First-principles data

transition-state theory on RPBE//r2SCAN+rVV10 gives the reaction Ge-O-H* + SiCl4 → Ge-O-SiCl3* + HCl (next cycle's ligand exchange; following O-H* + GeCl4 → O-GeCl3* + HCl and then O-GeCl3* + H2O → O-GeCl2(OH)* + HCl and then O-GeCl2(OH)* + H2O → O-GeCl(OH)2* + HCl and then O-GeCl(OH)2* + H2O → O-Ge(OH)3* + HCl; the grafted Ge is bonded to one O of the surface) on low-cristobalite SiO2(101) carrying 4.9 single (Q³) SiOH groups per 100 Å² (cell area 1.63 nm²) (remark: r2SCAN+rVV10 missed its lab check on barriers; a lower path may exist) a decadic logarithm of the rate of passage over the barrier (s⁻¹ per empty site) starting from gas at 1 Torr and 100 °C of -16.6, a decadic logarithm of the rate of passage over the barrier (s⁻¹ per empty site) starting from gas at 1 Torr and 200 °C of -12.9, a decadic logarithm of the rate of passage over the barrier (s⁻¹ per empty site) starting from gas at 1 Torr and 300 °C of -10.4 and a decadic logarithm of the rate of passage over the barrier (s⁻¹ per empty site) starting from gas at 1 Torr and 400 °C of -8.6.